crystal  symmetry  method  calculated bandgap energy [eV]  experiment
strontium yttrium uranium sulfide (Sr2YUS6)  P21/c, #14  hybrid DFT (HSE06)  2.65  -
calcium bismuth sulfide (Ca4Bi2S)  I4/mmm, #139  r2SCAN+rVV10  1.06  -
Co(H2SeO3)2Cl2·2H2O  P21/c, #14  hybrid DFT (HSE06)  4.67  -
Ca6AsP2N  P21/c  DFT (r2SCAN)  1.61  -
W3Te4S2  P3m1, #156  hybrid DFT (HSE06)  0.00  -
Y3Au7Ge4  C2/m  hybrid DFT (HSE06)  0.00  -
lithium cerium silver sulfide (Li3Ce2AgS6)  C2/m, #12  hybrid DFT (HSE06)  1.14  -
Li2Mg2NiPtIn2  P-4m2  DFT (r2SCAN)  0.00  -
zirconium tin fluoride (ZrSn3F10)  Cmcm, #63  DFT (r2SCAN)  4.32  -
Ca4SbAsN  Cmcm  hybrid DFT (HSE06)  0.00  -
LaAu2 intermetallic  I41/amd, #141  DFT (r2SCAN)  0.00  -
calcium tin fluoride (CaSn2F6)  P-1, #2  GW (G0W0@r2SCAN)  5.78  -
rubidium gold oxide (Rb4Au2O)  I4/mmm, #139  hybrid DFT (HSE06)  1.30  -
Li2Ti2CoRhSn2  P-4m2  hybrid DFT (HSE06)  1.26  -
diamond (carbon)  -  GW (G0W0@r2SCAN)  5.76  band gap 5.47 eV (diamond, undoped)
potassium titanium chloride (K3Ti2Cl9)  Cmc21, #36  r2SCAN+U+rVV10  1.53  -
Mg5PdIn2Ga2 intermetallic  P4/mbm, #127  DFT (r2SCAN)  0.00  -
Nb2Se3S  P-3m1, #164  hybrid DFT (HSE06)  0.00  -
palladium manganese silicide (Pd2MnSi)  Cmcm, #63  DFT (r2SCAN)  0.00  -
Ni2AuAl intermetallic  P4/mmm, #123  DFT (r2SCAN)  0.00  -
ZrPd4Sn intermetallic  Cmmm, #65  hybrid DFT (HSE06)  0.00  -
CaH4I2O10·4H2O  C2/c  r2SCAN+rVV10  3.12  -
cesium silver ruthenium chloride (CsAgRuCl6)  C2, #5  hybrid DFT (HSE06)  1.54  -
YAt2Br  C2/m  hybrid DFT (HSE06)  3.10  -